{"formula": "ZrBr4* + AlCl3* → AlBrCl3* + ZrBr3* on the Al-terminated (110) surface of D0₂₃ ZrAl3", "xc": "harmonic transition-state theory on r2SCAN+rVV10//rev-vdW-DF2", "remark": "the same calculation in rev-vdW-DF2 missed its lab check on barriers; a lower path, on which other bonds change too, may exist; a reactant or product has no intact minimum", "log10 of the forward reaction rate per site in s⁻¹ at unit coverages and 200 °C": -12.6, "log10 of the forward reaction rate per site in s⁻¹ at unit coverages and 300 °C": -8.1, "log10 of the forward reaction rate per site in s⁻¹ at unit coverages and 400 °C": -5.0}
{"formula": "GaSb:Ge (F-43m, [Ge] = 1.1×10²¹ cm⁻³, 6.25% of the Ga sublattice)", "case": "neutral dopant repeated periodically, cell clamped at the dopant-free r2SCAN+rVV10 lattice, SO coupling ignored", "xc": "TASK on r2SCAN geometries", "remark": "not checked against measurements", "shift of the lowest split CBM level upon doping [eV]": -0.313, "spectral weight of the lowest sublevel of the split CBM [%]": 79, "shift of the second-lowest split CBM level upon doping [eV]": 0.384, "spectral weight (split conduction band edge, 2nd-lowest level) [%]": 17}
{"formula": "the reaction H2* → 2 H* on Ru(0001) precovered with 5.9 CO per nm²", "case": "1.02 nm² cell", "xc": "RPBE//rev-vdW-DF2", "activation energy from the adsorbed reactant [eV]": 0.06, "activation barrier for the back reaction starting from separately adsorbed products [eV]": 0.65, "energy of the activated complex relative to the reactant in the gas phase [eV]": -0.03, "TS energy shift, covered minus clean surface, gas-referenced [eV]": 0.22}
{"formula": "α-arsenic telluride", "case": "Nb dopant on an As site, 4i site, CN = 6 (Te), mean d = 2.87 Å", "xc": "G0W0 from r2SCAN + r2SCAN+rVV10 relaxation energies", "remark": "spin-orbit coupling matters here, and is left out; less sure for a partly filled d or f shell; not converged with the cell's size; not checked against measurements", "charge-state transition level (+2/+1) referenced to the VBM [eV]": 0.44}
{"formula": "amorphous oxide with a metal composition of In:Ga:Zn = 3:2:1", "case": "In atom (bonded to 6 O; 3.71 Å from the defect) at an O vacancy holding one H (charge -1; as H on metal; the missing O was bonded to 2 In and 2 Ga; nearest metals Ga at 1.6 Å, Ga at 1.7 Å, In at 2.5 Å, In at 2.9 Å and In at 3.5 Å)", "xc": "HSE06 on r2SCAN geometries", "remark": "such values missed their lab check, which had only other elements; a learned potential made the glass; metals trap two of the electrons, and in HSE06 such forms are almost never as stable as charge +1; includes a lasting rearrangement of the glass; the sign means little, as η is near 1", "¹¹⁵In quadrupolar coupling constant C_Q [MHz]": -292}
{"formula": "HfF4(-111) surface", "case": "ligand transfer F* + SiCl2(CH3)2 → Cl* + SiFCl(CH3)2, which hands Cl to a top Hf atom (originally bonded to 6 F), cell area 1.78 nm²", "xc": "transition-state theory on RPBE//r2SCAN+rVV10", "remark": "r2SCAN+rVV10 missed its lab check on barriers", "log10 of the rate per vacant site in s⁻¹ for barrier crossing from the gas phase, 1 Torr and 150 °C": -18.4, "log10 of the rate per vacant site in s⁻¹ for barrier crossing from the gas phase, 1 Torr and 250 °C": -15.0, "log10 of the rate per vacant site in s⁻¹ for barrier crossing from the gas phase, 1 Torr and 350 °C": -12.7}
{"formula": "monoclinic zirconia", "sg": "P2_1/c", "case": "Ge dopant on a Zr site, neutral charge state", "xc": "DFT (r2SCAN)", "off-center displacement of Ge [Å]": 0.23}
{"formula": "surface step HCl_ads → Cl_ads + H_ads on Mo3Si(110) (Si-terminated) with 8.9 C per nm² preadsorbed", "case": "A = 1.35 nm²", "xc": "RPBE//rev-vdW-DF2", "remark": "not checked against measurements; the surface itself rearranges; may include a further rebuilding of the surface", "reaction energy E_rxn, non-interacting separate adsorbates [eV]": -1.72}
{"formula": "fourth transition state in the aqueous cleavage of the Si-N bond of Si(NH2)2-NH in the ring Si(NH2)2NH(SiH2NH) (a cluster model of silicon nitride) by water (helped by H3PO4)", "case": "3 further explicit waters, etchant at 1 mol/L, associative path; at this point: H transfer", "xc": "B3LYP-D4/C-PCM", "r(Si–N_leaving) [Å]": 1.730, "magnitude of the imaginary wavenumber [1/cm]": 743}
{"formula": "O-substituted monolayer MoS2 (8.6 O per nm² on S sites)", "case": "recoil ejection of Mo from the surface, outward normal kick, Mo site with 3 Mo-S and 3 Mo-O bonds to the surface, 1.63 Å down from the uppermost atom, 1.40 nm² surface cell at 0 K", "xc": "RPBE on r2SCAN geometries", "remark": "not checked against measurements", "vertical dissociation energy for removing a neutral molybdenum atom at fixed geometry [eV]": 12.52}
{"formula": "bare alpha-Al2O3(0001)", "case": "reaction Al* + 3 iPrOH(g) → Al vacancy holding 3 H + Al(OiPr)3(g) at a top Al atom (originally bonded to 3 O), cell area 1.37 nm²", "xc": "HSE06-D3(BJ)//r2SCAN+rVV10", "remark": "r2SCAN+rVV10 missed its lab check on which materials etch", "overall reaction energy, normalised to the number of atoms removed [eV]": -0.26}
{"formula": "Mg at the [1-10] Σ19 (331) symmetric tilt GB in fcc Al", "case": "substituted for Al, areal solute concentration 2.88 atoms/nm²", "xc": "r2SCAN + Landauer transport", "remark": "this method missed its lab check on pure metals' clean boundaries; may not be converged", "solute-induced increase in specific grain boundary resistance [fΩ m²]": 0.061, "resistance-area product [fΩ m²]": 0.434, "mean reflection coefficient for electrons [%]": 37.4, "ballistic Landauer conductance per unit area [×10¹⁵ S/m²]": 0.8604}
{"formula": "tantalum disilicide", "sg": "P6_222", "case": "Pd diffusing by the vacancy mechanism, occupying the Si lattice site, associated with a missing Si atom", "xc": "DFT (r2SCAN)", "remark": "not checked against measurements; activation energies built on it missed their lab check", "activation energy for migration in the [001] direction [eV]": 0.82, "upper-bound activation energy for migration in three dimensions [eV]": 1.19, "peak energy of the highest impurity–vacancy exchange step, measured from the most strongly bound impurity–vacancy pair [eV]": 0.65}
{"formula": "C replacing Hf near the interface of an amorphous HfO2 layer on amorphous SiO2", "case": "0.1 Å deep in the a-SiO2 layer measured from interface 2, bonded to 7 O", "xc": "TASK", "remark": "one site in one model; includes a wider rearrangement of the stack; involves a charge at which the stack's own anions bond to each other; not converged with the cell's size; its depth differs with its charge; the same calculation in HSE06 missed its lab check", "U_eff = E(q+1) + E(q−1) − 2E(q) at q = +1 [eV]": 0.42}
{"formula": "bilayer of WSiGeN4 (N-Ge-N-W-N-Si-N from the bottom) on WSiGeN4 (N-Si-N-W-N-Ge-N from the bottom) sliding from AbBcBbA BcCaCcB to AbBcBbA CaAbAaC stacking", "case": "stacking sequence read from the bottom up, capital letters denote anions", "xc": "rev-vdW-DF2", "remark": "not checked against measurements", "shear domain-wall energy per unit length in the FK model [eV/nm]": 1.519, "tensile domain wall energy (Frenkel-Kontorova model) [eV/nm]": 2.548, "tensile domain wall width (Frenkel-Kontorova model) [nm]": 11.96}
{"formula": "Al2Sc", "sg": "Fd-3m", "case": "free-standing 0.95 nm diameter [110] nanowire, 21 atoms per unit cell, composition Al14Sc7", "xc": "RPBE on rescaled r2SCAN geometries", "highest atom-resolved magnetic moment [μ_B]": 0.43, "lowest site magnetic moment (largest moment taken as positive) [μ_B]": 0.00, "summed site magnetic moments Σm_i per 21-atom cell [μ_B]": 2.60}
{"formula": "β-silicon nitride", "case": "Y dopant on a Si site, Δμ_i = 0 for all elements, relative to the elemental phases", "xc": "hybrid DFT (HSE06)", "remark": "a hybrid suits this metal reservoir poorly; not checked against measurements", "defect formation energy of the -3 charge state for E_F at the valence band edge [eV]": 15.78}
{"formula": "amorphous In-Ga-Zn oxide (In:Ga:Zn = 2:1:2)", "case": "In atom (bonded to 6 O; 2.65 Å from the defect) at interstitial H (charge +1; as a hydroxyl; nearest metals Zn at 2.5 Å, Zn at 2.5 Å, Ga at 2.5 Å, In at 2.7 Å and In at 3.2 Å)", "xc": "LAK on r2SCAN geometries", "remark": "such values missed their lab check, which had only other elements; a learned potential made the glass", "¹¹⁵In quadrupolar coupling constant C_Q [MHz]": -129}
{"formula": "reaction Ir(acac)(CO)2* → Ir(CO)2* + acac* on Ir(211) precovered with 1.6 acac per nm²", "case": "1.82 nm² cell, acac: acetylacetonate", "xc": "harmonic transition-state theory on RPBE//rev-vdW-DF2", "remark": "the layer has a lower arrangement that the search missed; the barrier may be too high, as the path starts above the reactants' lowest state; the layer rearranges into a higher form than its reference, and a lower one may exist; the search may have missed a lower arrangement of the layer; may be too fast, as any rise to the separated fragments isn't counted", "base-10 logarithm of the reaction probability per incident gas molecule at 300 °C, if not blocked by the layer": -7.5}
{"formula": "amorphous InGaZnO4 of low density (5.53 g/cm³)", "case": "In atom (neighbours O at 2.09, 2.12, 2.13, 2.16 and 2.26 Å; H at 2.34 Å; nearest metal Ga at 3.02 Å; 2.34 Å from the defect) at an O vacancy holding one H (charge 0; as H on metal; the missing O was bonded to 2 In, 1 Ga and 1 Zn; nearest metals Ga at 1.8 Å, In at 2.0 Å, In at 2.5 Å, Zn at 2.6 Å and In at 3.2 Å)", "xc": "HSE06 on r2SCAN geometries", "remark": "not checked against measurements; a learned potential made the glass; this method's Ga and In couplings were 30 to 70% too small in two measured radicals; the isotropic part lacks core polarization; this form is never the stable one in HSE06", "a_iso(¹¹⁵In) [MHz]": 65.8, "smallest-magnitude eigenvalue of the In-115 hyperfine matrix [MHz]": 60.9, "¹¹⁵In HFCC (intermediate-magnitude principal component) [MHz]": 61.3, "strongest principal hyperfine coupling to the indium-115 nucleus [MHz]": 75.3}
{"formula": "gallium phosphide", "case": "vacancy-N pair (V(P)–N(P)), charge state +1, C1 symmetry", "xc": "DFT (r2SCAN)", "smallest bond length r(N–Ga) at the defect centre (64-site cell, one-point Brillouin-zone sampling) [Å]": 1.957, "total spin magnetic moment [μ_B]": 0}
{"formula": "Ti(CH3)Cl3* + H* → TiCl3* + CH4* on Si/Ti-terminated C54-type TiSi2(131) (a < b < c setting)", "xc": "r2SCAN+rVV10//rev-vdW-DF2", "remark": "the same calculation in rev-vdW-DF2 missed its lab check", "ΔE‡ from the separately adsorbed reactants [eV]": 0.78}
{"formula": "silicon", "sg": "Fd-3m", "case": "Ge on Si's site at the perfect screw dislocation, Burgers vector 1/2⟨110⟩, line along ⟨110⟩, core structure: glide set, reconstructed with a double period, one defect per 15.4 Å of line", "xc": "DFT (r2SCAN)", "shortest interatomic distance to Ge at the core in charge state 0 [Å]": 2.40, "net atomic charge of Ge at the dislocation core from Löwdin population analysis, charge state 0 [e]": -0.09, "lowest-energy site to core center distance (q = 0) [Å]": 2.8, "ΔV/V (Voronoi) of its most favorable site in the clean core (q = 0) [%]": 4.8}
{"formula": "Ge(111) with every top Ge atom bearing a single H", "case": "etch step (*Ge)3GeCl + Cl(g) → (*Ge)2GeCl2 + *Ge• (Cl• breaking the Ge-Ge back bond), cell area 1.25 nm²", "xc": "r2SCAN+rVV10", "remark": "not checked against measurements; its electronic state is in doubt; without the halogen atom's spin-orbit coupling", "lowest reaction energy found among the sites, separated reactants to product [eV]": -1.23}
{"formula": "sinoite (disilicon dinitride oxide)", "case": "N-C pair (N(O)–C(N)), charge +1, spin 1/2, about C1 symmetry, nucleus: Si with 4 N at 1.69 to 1.87 Å, 1.87 Å from the atom with the most spin", "xc": "PBEsol on HSE06 geometries", "atomic spin population (Voronoi partitioning) [electrons]": 0.006}
{"formula": "gallium nitride", "case": "Ca-Ca pair (Ca(Ga)–Ca(Ga)), charge -1, spin 1/2, about Cs symmetry, nucleus: Ga with 4 N at 1.93 to 1.95 Å, 4.66 Å from the atom with the most spin, mean of 2 alike", "xc": "r2SCAN on HSE06 geometries", "⁶⁹Ga nuclear quadrupole coupling eQV_zz/h [MHz]": -3.88, "atomic spin population (Voronoi partitioning) [electrons]": 0.003}
{"formula": "ZnTe (F-43m) with Cl replacing 3.12% of the Te atoms (5.6×10²⁰ cm⁻³)", "case": "neutral dopant repeated periodically, cell clamped at the dopant-free r2SCAN+rVV10 lattice, SO coupling ignored", "xc": "TASK on r2SCAN geometries", "remark": "not checked against measurements; one dopant per cell can't show mixed charge states", "free-electron density normalized to the dopant density (n/N_dop)": 1}
{"formula": "Ga2O3 (amorphous)", "case": "Ga atom (bonded to 5 O; 3.56 Å from the defect) at an O vacancy (charge +2; the missing O was bonded to 3 Ga; nearest metals Ga at 1.7 Å, Ga at 2.1 Å, Ga at 2.8 Å, Ga at 3.1 Å and Ga at 3.6 Å)", "xc": "LAK on r2SCAN geometries", "remark": "such values missed their lab check; a learned potential made the glass; includes a lasting rearrangement of the glass", "⁷¹Ga NMR quadrupolar coupling parameter C_Q [MHz]": -21.5}
{"formula": "bare Rh(111)", "case": "Co atom (in C5H5Co; bonded to 5 C, and to 3 Rh of the surface) of the adsorbed product of the step Co(C5H5)(CO)* → Co(C5H5)* + CO* (earlier: CoCp(CO)2 dissociates at its bond to CO), coverage 1.01 per nm²", "xc": "r2SCAN ΔSCF on r2SCAN+rVV10 geometries", "remark": "its lab check passed, but had no case like this; may be in another magnetic state; its calibration, in a metal, may not carry over; the product may have lower forms; less sure for a transition metal in a compound", "E_B(Co 2p3/2) (E_F = 0, calibrated to one experimental line) [eV]": 778.30}
{"formula": "clean (101)-oriented anatase-type TiO2 surface", "case": "O atom (bonded to Mo) of intact adsorbed MoOCl4, adsorbed at a surface density of 0.86 × 10¹⁴ per cm²", "xc": "PBEsol ΔSCF on r2SCAN+rVV10 geometries", "remark": "its lab check passed, but had no case like this; partly dissociated, with a bond stretched by over 18%; at best metastable, as a reacted form is lower", "O 1s BE (vs. E_vac of the adsorbate-free surface, one-point calibration to experiment) [eV]": 537.12, "O 1s binding energy shift relative to the substrate peak [eV]": 1.45}
{"formula": "tantalum arsenide", "sg": "I4_1md", "case": "free-standing 1.86 nm diameter [100] nanowire, 54 atoms/cell, cell formula Ta27As27, 300 K, I ∥ wire axis, site-projected within atomic spheres", "xc": "DFT (r2SCAN)", "remark": "partly reconstructed from the ideal cut; magnetic here, unlike the bulk, perhaps spuriously", "relative contribution of under-coordinated atoms to the ballistic conductance [%]": 51.0}
{"formula": "Cu(vtms) adsorbed on Al/Cu-terminated η2-CuAl(001) (axes b < c < a)", "case": "vtms: vinyltrimethylsilane, SiC5H12", "xc": "r2SCAN+rVV10//rev-vdW-DF2", "remark": "the same calculation in rev-vdW-DF2 missed its lab check", "energy of formation from Cu(s), CH4(g), SiH4(g) and H2(g) [eV]": 2.39}